Within B2GP-PLYP-D3(BJ)//ωB97X-D3(BJ), F⁺ fragment ion production via e⁻ + SiF2BrI → SiFBrI + F⁺ + 2e⁻ in the gas phase (remark: not checked against measurements) is found to have a 0 K thermochemical limit for the reaction of 23.82 eV.
A Ga atom (bonded to 6 O; 3.91 Å from the defect) at interstitial H (charge -1; as H on metal; nearest metals In at 1.8 Å, Ga at 1.9 Å, Ga at 3.2 Å, In at 3.3 Å and Ga at 3.7 Å) in amorphous oxide of In and Ga in the atomic ratio 1:2 was studied in LAK on r²SCAN geometries (remark: such values missed their lab check; a learned potential made the glass; usually not the lowest form at this charge), where its ⁷¹Ga quadrupolar coupling constant C_Q equals -20.3 MHz.
Within rev-vdW-DF2//r²SCAN+rVV10, the reaction AlCH3(g) → AlCH3* (adsorption of a growth species) on GaN(10-10) clean surface (1.32 nm² surface cell) (remark: not checked against measurements) is found to have an adsorption energy E_ad (more negative means stronger binding) of -3.06 eV.
Within LDA on r²SCAN+rVV10 geometries, a free-standing (0001)-cut membrane of corundum-structured Al2O3 (R-3c) comprising 4 cationic layers (Miller indices referred to a 4.8 × 4.8 × 13.0 Å cell, clean surface) (remark: not checked against measurements) is found to have a surface formation energy (mean of both faces) of 2.03 J m-2, an energy relative to the bulk α (corundum, R-3c) phase of 618.8 meV per cation and an absolute difference in E_vac between the top and bottom surfaces of 0.00 eV.
Within LC-ωPBE-D3(BJ)/SMD//B3LYP-D4, the Ge–O bond-breaking reaction in aqueous H2PO4⁻ etching of SiGe oxide, modeled by the Ge(OH)3-OSiH3 cluster (with 3 extra explicit water molecules and 1 M etchant, via an associative route other than the lowest route identified) (remark: this method missed its lab check) is found to have an activation free energy at 25 °C (largest rise from the reactants or any earlier minimum) of 37.9 kJ/mol.
Within optB88-vdW//rev-vdW-DF2, adsorbed CH2CCC on Ni/Si-terminated NiSi(111) (remark: the same calculation in rev-vdW-DF2 missed its lab check) is found to have an E_f (vs. CH4(g), H2(g)) of 4.98 eV.
gas-phase negative ion formation via e⁻ + BH(PH3) → B(PH3)⁻ + H was studied in ωB97M-V//ωB97X-D3(BJ) (remark: not checked against measurements), where its 0 K thermochemical limit for the reaction equals 3.17 eV.
the gas-phase dissociative electron attachment e⁻ + Ta(O)Me2 → Ta(O)Me⁻ + CH3 was studied in r²SCAN-D4//ωB97X-D3(BJ) (remark: not checked against measurements), where its 0 K thermochemical limit for the reaction equals 2.10 eV.
N2H4* dissociation to 2 NH2* on Mo(110) pre-covered with 10.7 F atoms/nm² (surface cell area 1.12 nm²) was studied in harmonic transition-state theory on optB88-vdW//rev-vdW-DF2 (remark: the same calculation in rev-vdW-DF2 missed its lab check on clean surfaces' barriers; the layer has a lower arrangement that the search missed; any barrier to entering the layer is left out), where its log10 γ (reaction probability per gas-phase collision with the surface, no blocking by the layer, 300 °C) equals 0.0.
CCHOH(a) → CHC(a) + OH(a) on the ruthenium (0001) surface was studied in optB88-vdW//rev-vdW-DF2 (remark: the same calculation in rev-vdW-DF2 missed its lab check), where its barrier height from the adsorbed reactant to the transition state equals 0.65 eV.
Within r²SCAN+rVV10//rev-vdW-DF2, the splitting of SiH2OH* into SiH2* and OH* on the Mo3Si(110) surface with silicon as the outermost layer (remark: not checked against measurements) is found to have a reaction energy E_rxn, non-interacting separate adsorbates of 0.25 eV.
The point defect Ir_Si in 4H-CSi [P63mc] (at the h site of Si, total magnetic moment 1 μ_B for q = 0 and 2 μ_B for q = -1) was studied in HSE06 (remark: such barriers missed their lab check, and real ones can be far lower), where its electron capture barrier from Marcus theory (initial charge state 0) equals 0.25 eV.
Within ωB97X-D3(BJ), gaseous Ru(N2) (name: (dinitrogen)ruthenium) is found to have a distance from central Ru to ligand N of 1.875 Å.
Within r2SCAN, the N_O-H_i associate in cuprite (Cu2O) (charge 0, atom: N with 1 H at 1.05 Å and 4 Cu at 1.84 to 1.92 Å, part of the defect) is found to have a ground-state q_Bader(N) of -1.27 e.
Sc-substituted wurtzite AlN (33.3% cation-site substitution) ((0001) thin film under +3% biaxial strain, one quasirandom Al32Sc16N48 supercell) was studied in r²SCAN+rVV10 (remark: the same calculation in HSE06 missed its lab check), where its theoretical energy gap (counting any defect levels) equals 2.87 eV.
diffusion of the O vacancy along the Σ5 (210)[001] symmetric tilt grain boundary in rock-salt MgO (in the 0 charge state) was studied in HSE06 (remark: not checked against measurements; not relaxed in its magnetic state), where its E_m along [001] equals 2.95 eV, its E_m along [1-20] equals 3.24 eV, its migration barrier along the easiest direction, referenced to bulk equals -1.80 eV and its migration barrier in the easiest direction minus the bulk's, plus the segregation energy equals -2.36 eV.